| compound | space group | functional | result |
|---|---|---|---|
| Tc4CH | Cmcm, orthorhombic | r2SCAN meta-GGA | G 145 GPa; Young's modulus 373 GPa |
| ordered K0.25Na0.75H | Pm-3m, cubic | r2SCAN meta-GGA | r2SCAN electronic dielectric constant 2.83 |